Computed values

Compound; Space group; Case; Method; Mean nearest-neighbour Mn–O distance [Å]; Mean nearest-neighbour Fe–O distance [Å]
Fe0.25Mn0.75SiO3; P21/c; random mixed crystal; r²SCAN+U; 2.16; 2.12